{"formula": "reconstructed clean β-Ga₂O₃(010) surface after adsorption of 7.3 HCl molecules per nm²", "case": "A = 1.37 nm² per surface cell", "xc": "r²SCAN+rVV10", "remark": "a rebuilt layer, which a real surface needn't reach; from a provisional projection", "mean ICOHP per Cl–Ga bond, added Cl with 1 Ga neighbours [eV]": -6.76, "average covalent bond order ICOBI between Cl and Ga for newly added Cl bonded to 1 Ga": 0.85}
{"formula": "InGaZnO₄ (amorphous, initially bare) after HCl adsorption to a surface coverage of 1.7 per square nanometer", "case": "A = 1.16 nm² per surface cell", "xc": "r²SCAN+rVV10", "remark": "a rebuilt layer, which a real surface needn't reach; from a provisional projection; one patch of a glass that a learned potential made", "mean ICOHP per Cl–Ga bond, added Cl with 1 Ga neighbours [eV]": -7.19, "average covalent bond order ICOBI between Cl and Ga for newly added Cl bonded to 1 Ga": 0.90}